DFT results

Crystal & Symmetry & System & Theory & Remark & Formation energy [eV] \\
\hline
V3Co2NiSi3 & P3m1 & neutral Si vacancy (next to 1 Co and 3 Ni), 36-atom cell, from the pure elements & PBE & - & 4.00 \\
GaAlAs2 & Cm, monoclinic & neutral gallium vacancy (V_Ga) (site 2 of 3), relative to the pure elements, supercell of 36 atoms & PBEsol & doubtful & 3.37 \\
In2GaAlAs4 & R3m & neutral Al-on-As antisite (next to 1 Ga and 3 In), 32-atom cell, from the pure elements & PBEsol & - & 2.05 \\
In4SbP3 & P-43m, cubic & neutral phosphorus on the antimony site (P_Sb), relative to the pure elements, supercell of 32 atoms & SevenNet-l3i5 (machine-learned potential) & - & -0.19 \\
MoSi2-type AlAu2 & I4/mmm, tetragonal & neutral aluminum vacancy (V_Al), Al-rich case, periodic cell with 27 atoms & PBEsol & doubtful: it includes the strain energy of another functional's geometry & 1.27 \\
SiSn & Imm2, orthorhombic & neutral tin vacancy (V_Sn) (site 1 of 3), Si-rich case, periodic cell with 30 atoms & PET-MAD-S 1.6 (machine-learned potential) & - & 1.44 \\
In3GaN4 & P-43m, cubic & neutral indium on the gallium site (In_Ga), relative to the pure elements, supercell of 32 atoms & PET-OMat-S (machine-learned potential) & - & 0.97 \\
HgZnO2 & R3m, rhombohedral & neutral mercury vacancy (V_Hg), relative to the pure elements, supercell of 28 atoms & MACE-MPA-0 (machine-learned potential) & - & 1.86 \\